{"formula": "fluorine substituting for oxygen in amorphous InGaZnO4 generated with a cooling rate of 270 K/ps", "case": "on the oxygen site formerly bound to gallium at 1.84 Å, zinc at 1.98 and 2.15 Å and indium at 2.20 Å", "xc": "DD-PBE0", "remark": "a learned potential made the glass; not checked against measurements; one site in one model", "Fermi level, counted upwards from the conduction band minimum, at which the ion takes two electrons and parts into a neutral O vacancy and a distant ion (charge +1) [eV]": 0.11}